Simulation summary

F interstitial in low-density amorphous InGaZnO4 (5.53 g/cm³), at a site where it rests at charge -1 as a fluoride ion, with F bonded to Ga at 2.00 Å, In at 2.20 Å, Fermi level at the conduction band minimum, against ½F2
functional: HSE06 (relaxed in HSE06)
remark: a learned potential made the glass; not checked against measurements; one site in one model
formation energy (charge -1): -3.14 eV

tungsten disilicide in #139, randomly distributed substitutional C on Si sites, 5.8 per 100 lattice sites, or 9% of the Si sites, atoms at rest, averaged over directions
functional: LDA + Kubo-Greenwood on PBEsol geometries
remark: not checked against measurements; over 15% unsure, as the sampled cells differ; the extrapolation to zero broadening is over 20% unsure; the host has few or slow carriers, so it may be off severalfold; many defects may have changed form on relaxing; some light atoms bonded to each other
residual resistivity: 77.0 μΩ cm
residual resistivity per defect concentration: 13 μΩ cm per % of sites

HfO2(-111) (monoclinic, fluorinated surface, 18.3 F/nm²), reaction Hf(PMe3)* + 4 F* → Hf vacancy + HfF4(PMe3)(g) at a top Hf atom (originally bonded to already come out onto the surface, 6.3 Å from its site, and has 6 F), in a rebuilt form of the surface, 1.31 nm² cell
functional: HSE06-D3(BJ)//r²SCAN+rVV10
remark: not checked against measurements; a state may be metastable; the surface has many rebuilt forms, and lower ones may exist; the surface is metastable, as it has a lower form
desorption energy of the etch product: 3.44 eV

iridium cluster (n = 2) on a bare RuO2(110) substrate
functional: DFT (PBEsol)
remark: the slab's magnetism may be an artefact; the same calculation in r2SCAN+rVV10 missed its lab check; reactions weren't searched for, so a lower one may exist
energy of a form that breaks surface bonds, relative to the lowest intact form: -1.04 eV

gaseous W(CO)5(NCMe), name: (acetonitrile)pentacarbonyltungsten
functional: binary-encounter-Bethe (BEB) theory on Hartree-Fock orbitals with an ωB97M-V threshold
remark: not checked against measurements; its ionization threshold is unsure; Hartree-Fock's electronic state may differ from DFT's
total electron-impact ionization cross section at 50 eV: 22.6 Å²
total electron-impact ionization cross section at 70 eV: 24.7 Å²
total electron-impact ionization cross section at 100 eV: 24.7 Å²
total electron-impact ionization cross section at 200 eV: 20.6 Å²
total electron-impact ionization cross section at 500 eV: 12.6 Å²
total electron-impact ionization cross section at 1000 eV: 7.76 Å²

amorphous indium gallium zinc oxide with an atomic ratio of In:Ga:Zn = 1:3:2, O atom (of those within 4 Å) whose 1s level changes most at an O vacancy (charge 0)
functional: LAK with a full core hole on r²SCAN geometries
remark: such values missed their lab check; a learned potential made the glass
shift of the onset of the O K-edge absorption (relative to the same atom without the defect, highest of 16 sites): 0.36 eV
scatter (1σ) of the shift of the onset of the O K-edge absorption (over 16 sites): 0.35 eV
shift of the onset of the O K-edge absorption (relative to the same atom without the defect, mean over the 4 sites where it's bonded to 2 Ga and 1 Zn): 0.00 eV
shift of the onset of the O K-edge absorption (relative to the same atom without the defect, mean over the 3 sites where it's bonded to 1 Ga and 3 Zn): -0.07 eV
shift of the onset of the O K-edge absorption (relative to the same atom without the defect, mean over the 3 sites where it's bonded to 1 In and 2 Ga): -0.40 eV
shift of the onset of the O K-edge absorption (relative to the same atom without the defect, mean over the 3 sites where it's bonded to 1 In, 2 Ga and 1 Zn): -0.52 eV

polar Pca2₁ phase of ZrO2 with 3.12 cat.% Lu and 3.12 cat.% Nb, stress-free, one quasi-random Zr30LuNbO64 cell
functional: r2SCAN meta-GGA
remark: not checked against measurements
lattice constant a: 5.288 Å
lattice constant b: 5.072 Å
lattice constant c: 5.099 Å

wurtzite ZnO in P63mc, P on Zn's site, charge +3, no free-carrier scattering, 1e20 defects/cm³
functional: PBEsol (partly with r²SCAN force constants) + T-matrix and Boltzmann transport
remark: the same calculation in r2SCAN missed its lab check on dopants that give free carriers; the defect's scattering is probably a little low
lattice thermal conductivity at 300 K (perpendicular to c): 21.6 W/(m K)
lattice thermal conductivity at 300 K (along c): 23.7 W/(m K)

gaseous LaS, name: lanthanum monosulfide
functional: ωB97X-D3(BJ)
La-S distance: 2.373 Å

SiF4 on the (0001) face of low-quartz SiO2 bearing 9.7 geminal silanol groups per nm², coverage 0.70 per nm², intact
functional: r²SCAN+rVV10
deformation energy of the surface: 0.01 eV
deformation energy of the adsorbate: 0.01 eV
interaction energy of the deformed adsorbate and surface: -0.35 eV
nonlocal dispersion term of the adsorption energy: -0.16 eV
zero-point energy change on adsorption: 0.02 eV
highest harmonic wavenumber of the adsorbate: 1029 cm-1

ion-pair production in the gas phase (e + SiH2FI → SiHFI⁺ + H⁻ + e)
functional: r²SCAN-D4//ωB97X-D3(BJ)
remark: not checked against measurements
thermochemical threshold energy at 0 K: 10.85 eV

otherwise H-passivated (110) surface of Si, band of the Ge-H stretch of GeH bonded to two Ge and two Si (one mode per cell) at the reacting site after the step GeH3* → GeH* + H2(g) (at two bonded surface atoms (Ge-GeH3 and Ge-H)), 1.3 nm² cell
functional: DFT (PBEsol)
remark: the product may have lower forms
harmonic wavenumber: 1980 cm-1

NH3-assisted hydrolysis of the Si–N bond in the silicon nitride cluster model Si(NH2)2F-NHSiH3 in aqueous solution, 3 further explicit waters, etchant at 1 mol/L, associative path
functional: ωB97M-V/C-PCM//B3LYP-D4
remark: this method missed its lab check; the change with temperature is unreliable; probably overstates the barrier, as another protonated group would leave first; another path, with a much lower barrier, may be taken instead; ωB97M-V's Si-N barriers are far below those from measured etch rates
log10 of the Eyring rate per bond in s⁻¹ (80 °C, 1 mol/L of etchant): 2.7

H_i near the Al2O3/4H-SiC(0001) interface, 2.5 Å into the 4H-SiC from interface 1, the Si face, (0001), of 4H-SiC against Al2O3, bonded to 1 C + 1 Si at charge +1, bonded to 3 Si at charge -1
functional: HISS
remark: one site in one model; its depth differs with its charge; the same calculation in HSE06 missed its lab check
effective correlation energy U (charge 0): -1.64 eV

CH3C(CH)CHC(CH2)CH3* + O* → CH3C(CH)CHC(CH)CH3* + OH* on Ru(10-15)
functional: RPBE//rev-vdW-DF2
activation barrier from the separately adsorbed reactants: 1.49 eV

O at an interstitial site in amorphous In-Ga-Zn oxide (In:Ga:Zn = 2:1:2 at. ratio), at a site where it rests at charge 0 as a peroxide ion, with O bonded to Zn at 1.99 Å, Zn at 2.05 Å, and O bonded to Ga at 2.10 Å, In at 2.24 Å, Zn at 2.25 Å
functional: HSE06 hybrid DFT
remark: a learned potential made the glass; not checked against measurements, and a related check on crystals missed; a single hole may be bound too weakly; one site in one model
effective correlation energy U: -1.04 eV

AlN (wurtzite), Ga content 12.5% and Lu content 12.5% of cation sites, stress-free, one quasi-random Al36Ga6Lu6N48 cell, single domain
functional: DFT (PBEsol)
remark: not checked against measurements
elastic constant C11: 321 GPa
elastic constant C12: 134 GPa
elastic constant C13: 117 GPa
elastic constant C33: 290 GPa
elastic constant C44: 93 GPa

In substituting for one Ir atom 2.2 Å beneath the stepped Ir(211) surface
functional: BEEF-vdW on rescaled rev-vdW-DF2 geometries
remark: the same calculation in rev-vdW-DF2 missed its lab check on pure metals
substitution energy (In taken from gaseous InH3 minus 3/2 H2, Ir returned to solid Ir): -1.65 eV
segregation energy (from the like site 4.6 Å deep, negative if this site is favored): -0.43 eV

AsNb3Te3 in #176, r2SCAN structure
functional: HSE06 hybrid DFT
product ρλ of resistivity and mean free path (constant mean free path, along a): 102 ×10⁻¹⁶ Ω m²
product ρλ of resistivity and mean free path (constant mean free path, along c): 30.2 ×10⁻¹⁶ Ω m²
product ρλ of resistivity and mean free path (constant mean free path, from the conductivity's mean over directions): 56.9 ×10⁻¹⁶ Ω m²

amorphous Al2O3 surface bearing 7.2 OH groups per nm², reaction Mo(CO)6 → Mo(CO)5* + CO at a full inhibitor layer of hexafluoroacetylacetone (enol) (bound by Hhfac + OH* → C5HO2F6* + H2O; 2.7 per nm²), 1.11 nm² cell, gas at 10 Pa
functional: transition-state theory on rev-vdW-DF2//r²SCAN+rVV10
remark: not checked against measurements; from a constrained structure, not a true saddle; one patch of a glass that a learned potential made; the slab has a lower form; with estimated vibrations
log10 of the rate constant of the reaction from the adsorbed state in s⁻¹ (250 °C): -57.0

amorphous indium gallium zinc oxide with an atomic ratio of In:Ga:Zn = 1:4:1, O atom (bonded to 2 Ga and 1 Zn; 2.90 Å from the defect) at interstitial H (charge +1; as a hydroxyl; nearest metals Ga at 2.4 Å, Ga at 2.6 Å, In at 2.6 Å, Ga at 2.8 Å and Ga at 2.9 Å)
functional: r2SCAN meta-GGA
remark: not checked against measurements; a learned potential made the glass; includes a lasting rearrangement of the glass; without the cell's charged background, about 0.2 eV higher per unit of positive charge; with the core hole its sign may differ
initial-state O 1s binding-energy shift (relative to its element's mean in the defect-free film): 0.31 eV
initial-state O 1s binding-energy shift (relative to the same atom without the defect): 0.03 eV

acid dissociation [Hg(NH3)(H2O)5]²⁺ ⇌ [Hg(NH3)(OH)(H2O)2]⁺ + 2 H2O + H⁺ in water
functional: r²SCAN-D4/SMD//B3LYP-D4 with no outer waters and a literature proton hydration energy
remark: the same calculation in ωB97M-V/SMD missed its lab check; the method's mean absolute error on like measurements is 4.0 log units
pKa at 25 °C: -3.9

the aqueous cleavage of the Ge-H bond of GeH(GeH3)2-H (a cluster model of germanium) by HF2⁻, 3 further explicit waters, etchant at 1 mol/L, direct path with no adduct
functional: r²SCAN-D4/SMD//B3LYP-D4
remark: this method missed its lab check; the change with temperature is unreliable; ωB97M-V's barriers for Ge and SiGe are far above those from measured etch rates
log10 of the Eyring rate per bond in s⁻¹ (80 °C, 1 mol/L of etchant): -6.5

boron carbide in #8, H_i, with the pure elements as reservoirs
functional: rev-vdW-DF2 with HSE06 band edges
remark: a lower state may be missing; not checked against measurements
formation energy with Fermi level in mid gap: 1.80 eV
most stable charge with Fermi level in mid gap: 1 e